DFT results

Fe₂V₃O₈ (Cmc2₁, #36) by r²SCAN+U => volume 10.8 Å³/atom